First-principles data

formula, case, method, remark, Bader charge of Hf (ground state) [e], "Bader charge of Hf (with the core hole, counting its charge) [e]"
clean monoclinic HfO₂(001) surface, "surface Hf atom (bonded to 6 O, and to F of the adsorbate; 1.1 Å below the adsorbate-free surface's top heavy atom) beside reacted MoF6 (split into F4Mo (on Hf and O) and 2 × F (on Hf)), adsorption density 0.95 nm⁻²", r2SCAN on r2SCAN+rVV10 geometries, "the surface is metastable, as it has a lower form; other products may be lower", 2.66, 2.82